DFT-HSE06 run on CuPd3SrB [P6/mmm], neutral missing Cu atom, supercell of 36 atoms finished: electronic density of states near the Fermi level (within about 0.4 eV) = 0.240 states/eV per atom
DFT-PBEsol run on rock-salt ScSe [Fm-3m], (110) surface, 21.0 Å slab finished: surface energy γ = 0.92 J/m2